Crystal  Symmetry  Method  Mean longitudinal polar phonon [meV]
rocksalt strontium selenide  -  r2SCAN+rVV10 and r2SCAN  26
orthorhombic indium monosulfide  Pnnm  r2SCAN  33
MgGaAlO4  P4122  r2SCAN  90
orthorhombic TiP₂S₆  Fdd2  r2SCAN+rVV10 and r2SCAN  42
orthorhombic W₂O₁₁P₂  Pnma  r2SCAN  78
1:2 ordered perovskite barium magnesium tantalate  -  r2SCAN  69
BeCdSi2P4  I-4  r2SCAN  56
LiHoSe2  R-3m  r2SCAN  32
rhombohedral HfIn₂MgO₆  R3  r2SCAN  73
rhombohedral Tl₃AsS₃  R3m  r2SCAN+rVV10 and r2SCAN  19
monoclinic AuO  P2₁/c  r2SCAN  55
monoclinic Ga₃LaCaS₇  P2₁  r2SCAN  29
hexagonal Ca₃SbBO₃  P6₃/mmc  r2SCAN  42
cubic In₈PtO₈  Fm3̄m  r2SCAN  57
tetragonal Ga₂MgTe₄  I4̄2m  r2SCAN+rVV10 and r2SCAN  27
monoclinic Ga₄GeS₇  Pc  r2SCAN  26
monoclinic scandium vanadate  P2/c  r2SCAN  61
orthorhombic zinc selenite  Pbca  r2SCAN  49
Na5NpO6  C2/m  r2SCAN  42
cubic Au₃Tm₃Sb₄  I4̄3d  r2SCAN  12
cubic RhYTe  F4̄3m  r2SCAN  23
SnGe7Te8  R3m  r2SCAN+rVV10 and r2SCAN  18
hexagonal silver aluminum oxide  P6₃/mmc  r2SCAN  67
Ca4BiNTe  Cmcm  r2SCAN+rVV10 and r2SCAN  34
tetradymite (Bi₂Te₂S)  R3̄m  r2SCAN+rVV10 and r2SCAN  21
MgZnS2  Cm  r2SCAN  47
monoclinic Ge₄SiS₆  Cc  r2SCAN+rVV10 and r2SCAN  29
tetragonal ordered MgSe₀.₅S₀.₅  P4̄m2  r2SCAN  48
GeSi2S6  C2/c  r2SCAN  44
tetragonal Al₂CuAsSe₂  I4̄m2  r2SCAN  42
cubic TaCoSr₂O₆  Fm3̄m  r2SCAN+U  70
rhombohedral ordered BaSe₀.₅S₀.₅  R3̄m  r2SCAN+rVV10 and r2SCAN  27